DFT results

formula, system, method, remark, result
interstitial H near the interface of SiO2 on relaxed Si0.25Ge0.75(001), "2.8 Å into the amorphous SiO2 from interface 2, bonded to 1 Ge at charge +1, bonded to 1 H at charge -1, Fermi level at the VBM of Si0.25Ge0.75, against H2 molecules", r2SCAN, one site in one model; the defect moves or rebonds away from this site; not checked against measurements, formation energy of the 0 charge state 0.84 eV; formation energy of the -1 charge state 0.91 eV
"cyclo[C(CH3)(SiCl)CHCHCHCH]/HfSi(210) (Si termination, b < c < a)", -, r2SCAN+rVV10//rev-vdW-DF2, "the same calculation in rev-vdW-DF2 missed its lab check; some starts fell apart, so it may be short-lived", "formation energy relative to CH4(g), SiH4(g), HCl(g) and H2(g) 4.71 eV"
interstitial H in amorphous In-Sn oxide (In:Sn = 5:1), "mean over 3 sites with 2 In + 1 Sn around the hydroxyl's O, Fermi level at the conduction band minimum, against ½H2", HSE06, a learned potential made the glass; not checked against measurements, energy required to form the defect in charge state +1 -1.19 eV
oxygen vacancy in amorphous indium–silicon oxide (In:Si atomic ratio 5:1), "mean over sites, Fermi level at the conduction band minimum, against ½O2", HISS, "a learned potential made the glass; not checked against measurements; some of its traps are shallow in r2SCAN, and may ionise in a larger cell", energy required to form the defect in charge state 0 4.25 eV
atomic H adsorbed on Mo(110) precovered with 5.3 I per nm², 1.12 nm² cell, RPBE//rev-vdW-DF2, the same calculation in rev-vdW-DF2 missed its lab check on clean surfaces, formation energy referenced to gas-phase H2 -0.47 eV; shift in adsorption energy vs. the clean surface (positive if weaker) 0.11 eV
atomic H on Cp-precovered Ir(111) (1.2 Cp/nm²), 1.61 nm² cell, rev-vdW-DF2, this method missed its lab check on clean surfaces, formation energy referenced to gas-phase H2 -0.47 eV
substitutional Cl on the O site in amorphous Ga-Zn-O (Ga:Zn = 2:1), "mean over sites, Fermi level at the conduction band minimum, against ½Cl2 and ½O2", HISS, a learned potential made the glass; not checked against measurements, energy required to form the defect in charge state +1 3.04 eV
O vacancy in amorphous In-Ga-Sn-Zn oxide (In:Ga:Sn:Zn = 2:1:1:2), "mean over 3 sites with 2 In + 1 Ga + 1 Zn around the O site, Fermi level at the conduction band minimum, against ½O2", HSE06, "a learned potential made the glass; not checked against measurements; some of its traps are shallow in r2SCAN, and may ionise in a larger cell", energy required to form the defect in charge state 0 3.66 eV
F interstitial in amorphous In-Ga-Zn-O (In:Ga:Zn = 4:2:3), "at a site where it rests at charge -1 as a fluoride ion, with F bonded to Zn at 2.05 Å, In at 2.19 Å, In at 2.31 Å, Fermi level at the conduction band minimum, against ½F2", HSE06 (relaxed in HSE06), a learned potential made the glass; not checked against measurements; one site in one model; includes a lasting rearrangement of the glass, energy required to form the defect in charge state -1 -3.90 eV
interstitial O near the interface of SiO2 on the polar faces of Al0.25Ga0.75N, "0.5 Å into the amorphous SiO2 from interface 2, the N face, (000-1), of Al0.25Ga0.75N against SiO2, bonded to 1 Ga + 1 Si at charge +2, bonded to 1 Ga + 1 Si at charge -2, Fermi level at the VBM of Al0.25Ga0.75N, against O2 molecules", HSE06, one site in one model; the defect moves or rebonds away from this site; not checked against measurements, formation energy of the +1 charge state -0.92 eV; formation energy of the 0 charge state 0.05 eV
Rh(PF3) adsorbed on Si-terminated MnP-type RhSi(011) (axes b < a < c) precovered with 12.6 Si per nm², 1.58 nm² cell, RPBE//rev-vdW-DF2, the same calculation in rev-vdW-DF2 missed its lab check on clean surfaces; the search may have missed a lower arrangement of the layer, "formation energy taking Rh(s), HF(g), PH3(g) and H2(g) as the reference states -3.08 eV; shift in adsorption energy vs. the clean surface (positive if weaker) -1.27 eV"
Pt(CH3)3Cp adsorbed on Si-terminated PtSi(011) (axes b < a < c) precovered with 3.8 N(CH3)2 per nm², 1.58 nm² cell, optB88-vdW//rev-vdW-DF2, the same calculation in rev-vdW-DF2 missed its lab check on clean surfaces, formation energy (against Pt(CH3)3Cp(g)) -0.72 eV
"SiBr2N(CH3)2* on TiSi2(131) (C54 phase, Si/Ti termination, cell with a < b < c)", -, rev-vdW-DF2, "this method missed its lab check; a bond is so stretched that an adsorbate may be little more than its pieces; some starts fell apart, so it may be short-lived", "formation energy w.r.t. CH4(g), NH3(g), SiH4(g), HBr(g) and H2(g) -2.63 eV"
adsorbed SiCl3 on Si-terminated Mo3Si(110) carrying 11.8 pre-adsorbed N per nm², 1.35 nm² cell, r2SCAN+rVV10//rev-vdW-DF2, the same calculation in rev-vdW-DF2 missed its lab check on clean surfaces; the surface itself rearranges; the layer rearranges into a lower form than its reference; may include a further rebuilding of the surface, "formation energy relative to HCl(g), SiH4(g) and H2(g) -3.49 eV; shift in adsorption energy vs. the clean surface (positive if weaker) 0.26 eV"
Ru(CH3C(CH2)CH3)Cl3 adsorbed on a (110)-oriented RuAl substrate with a mixed Al/Ru terminating layer, -, RPBE//rev-vdW-DF2, the same calculation in rev-vdW-DF2 missed its lab check, "formation energy taking Ru(s), CH4(g), HCl(g) and H2(g) as the reference states 2.56 eV"
CCCHCHCHCC on Rh(100), -, optB88-vdW//rev-vdW-DF2, the same calculation in rev-vdW-DF2 missed its lab check, formation energy ΔE_f with respect to gaseous CH4 and H2 6.97 eV